| Compound | Symmetry | Functional | Share of O p in the states at the Fermi level [%] |
|---|---|---|---|
| monoclinic Cs4Ag5O10 (cesium silver oxide) | P2/m, No. 10 | r2SCAN meta-GGA | 79 |